Cd2P2O7 (P-1), (001) surface; band alignment (HSE06, as a correction to r2SCAN+rVV10); limiting barrier from InP by HSE06 0.13 eV; barrier for holes from InP by HSE06 at the most stable face 3.27 eV; barrier for electrons from InP by HSE06 at the most stable face 0.13 eV
Ga2 Mg1 N4 Si1 (I-42m), (110) surface; band alignment (HSE06, as a correction to r2SCAN+rVV10) (remark: from the mean of two faces 0.9 eV apart); limiting barrier from InP by HSE06 1.01 eV; barrier for holes from InP by HSE06 at the most stable face 1.01 eV; barrier for electrons from InP by HSE06 at the most stable face 1.62 eV
wolframite-type ScTaO4, (010) surface; band alignment (HSE06, as a correction to r2SCAN+rVV10); limiting barrier from InP by HSE06 1.85 eV; barrier for holes from InP by HSE06 at the most stable face 2.58 eV; barrier for electrons from InP by HSE06 at the most stable face 1.85 eV
Dy1 O6 Ru1 Sr2 (C2/m), (11-1) surface; band alignment (HSE06, as a correction to r2SCAN+rVV10) (remark: from the mean of two faces 1.0 eV apart); limiting barrier from InP by HSE06 -0.41 eV
NbCoSn half-Heusler, (110) surface; band alignment (HSE06, as a correction to r2SCAN+rVV10); limiting barrier from InP by HSE06 -0.60 eV; barrier for holes from InP by HSE06 at the most stable face -0.60 eV; barrier for electrons from InP by HSE06 at the most stable face 0.63 eV
Ag1 Cd2 Ga1 S4 (Pmn21), (110) surface; band alignment (HSE06, as a correction to r2SCAN+rVV10); limiting barrier from InP by HSE06 -0.11 eV; barrier for holes from InP by HSE06 at the most stable face 0.94 eV; barrier for electrons from InP by HSE06 at the most stable face -0.11 eV
ZnBeSi2N4 (I-4), (110) surface; band alignment (HSE06, as a correction to r2SCAN+rVV10) (remark: from the mean of two faces 0.9 eV apart); limiting barrier from InP by HSE06 1.63 eV; barrier for holes from InP by HSE06 at the most stable face 1.63 eV; barrier for electrons from InP by HSE06 at the most stable face 1.72 eV
Cd1 Ge1 Li2 O4 (Pmn21), (010) surface; band alignment (HSE06, as a correction to r2SCAN+rVV10); limiting barrier from InP by HSE06 1.00 eV; barrier for holes from InP by HSE06 at the most stable face 1.77 eV; barrier for electrons from InP by HSE06 at the most stable face 1.00 eV
NdCoH6 (R-3m), (01-12) surface; band alignment (HSE06, as a correction to r2SCAN+rVV10) (remark: 4f levels left out); limiting barrier from InP by HSE06 0.31 eV; barrier for holes from InP by HSE06 at the most stable face 0.97 eV; barrier for electrons from InP by HSE06 at the most stable face 0.31 eV
Li2CdGeS4 (Pmn21), (010) surface; band alignment (HSE06, as a correction to r2SCAN+rVV10); limiting barrier from InP by HSE06 0.97 eV; barrier for holes from InP by HSE06 at the most stable face 1.11 eV; barrier for electrons from InP by HSE06 at the most stable face 0.97 eV
F9 K2 Nb3 (C2/m), (001) surface; band alignment (HSE06, as a correction to r2SCAN+rVV10); limiting barrier from InP by HSE06 -1.10 eV; barrier for holes from InP by HSE06 at the most stable face -1.10 eV; barrier for electrons from InP by HSE06 at the most stable face 1.91 eV
Al1 Cu1 Hg2 Te4 (Pmn21), (010) surface; band alignment (HSE06, as a correction to r2SCAN+rVV10); limiting barrier from InP by HSE06 -0.35 eV; barrier for holes from InP by HSE06 at the most stable face -0.35 eV; barrier for electrons from InP by HSE06 at the most stable face -0.05 eV